DFT results

PW91 gives monoclinic Hg$_{3}$Sn (C2/m) (remark: doubtful: it includes the strain energy of another functional's geometry) an energy of formation of 0.1 eV/atom.

Experiment gives ZrO2 (monoclinic, P21/c) a mean surface energy of 1.9 J/m² (surface enthalpy, derived from experimental data). PET-OMAD-S (machine-learned potential) predicts that the (001) anatase-type ZrO$_{2}$ surface (8.0 Å film) has a surface energy of 1.2 J/m2.

PBE predicts that a 2D sheet of Bi$_{6}$Se$_{2}$STe$_{6}$ has an electron affinity of 3.7 eV.

revPBE+D3(BJ) predicts that the (11-20) surface of NaBiS2 (R-3m) (4.1 Å film) has an electron affinity of 2.4 eV.

In the lab, Sb2Se3 (Pnma) shows an electron affinity of 4.15 eV. HSE06 predicts that a 2D sheet of rhombohedral Sb$_{2}$Se$_{3}$ (1 layer) has an electron affinity of 4.8 eV.

r2SCAN+rVV10 predicts that a neutral S interstitial in CuCrS2 (R3m) (28-atom cell) has a net spin moment of the cell of 21 μB and a largest spin moment on one atom of 2.739 μB.

PET-OMat-S (machine-learned potential) gives Na3I2Br (P-6m2) a shear modulus (Hill average) of 6.94 GPa, a Young's modulus (Hill average) of 18.19 GPa, an elastic constant C11 of 26.61 GPa, an elastic constant C12 of 11.40 GPa, an elastic constant C13 of 8.08 GPa and an elastic constant C33 of 36.46 GPa.

PBE gives orthorhombic IrNiSi$_{2}$ (Pmc2$_{1}$) (remark: without LO-TO splitting) a top optical phonon of 422 cm-1.

PBEsol gives $\mathrm{v_{Al}}$ (q = 0) (next to 10 Al, 1 Cu and 1 Ta) in triclinic TaCuAl$_{10}$ (P-1) (36-atom cell) a density of states within about 0.4 eV of the Fermi level of 0.387 states/eV per atom.

r2SCAN predicts that rhombohedral Si$_{5}$CGe$_{4}$ (R3m) has a density of states within about 0.2 eV of the Fermi level of 0.061 states/eV per atom.

PET-OMat-S+D3(BJ) (machine-learned potential) predicts that the (11-20) trigonal Ga$_{2}$BAs$_{3}$ surface (P3m1) (3.9 Å film) has a surface energy of 0.6 J/m2.

rVV10 predicts that $\mathrm{Se_{P}}$ in monoclinic TiVP$_{2}$Te$_{6}$ (C2) (25% Se) has a lattice constant a of 7.386 Å, a lattice constant b of 11.57 Å, a lattice constant c of 7.414 Å, a mean distance from the doped site to its nearest neighbour of 2.377 Å and a change in volume per atom of 1.357 %.